Nb$_{2}$Pd in P4/nmm by WC => formation energy -0.2 eV/atom
HfSe$_{2}$ in Pca2$_{1}$ by DFT-r2SCAN => formation energy -1.3 eV/atom
NbNi$_{4}$Al$_{5}$ in P4/mmm by SCAN => formation energy -0.7 eV/atom
GdYMn$_{2}$Fe$_{2}$Si$_{4}$ in C222 by DFT-r2SCAN (remark: doubtful) => formation energy -0.6 eV/atom
TiZr$_{3}$S$_{5}$Se$_{3}$ in P3m1 by optB86b-vdW (remark: doubtful: it includes the strain energy of another functional's geometry) => formation energy -1.5 eV/atom
HfTaSi$_{2}$ in P4/mmm by DFT-r2SCAN => formation energy -0.2 eV/atom
WRuAg$_{2}$ in Ama2 by DFT-PBEsol => formation energy 0.5 eV/atom
ZnGaAlSe$_{3}$Te in P1 by PET-OMAD-S (machine-learned potential) => formation energy -0.6 eV/atom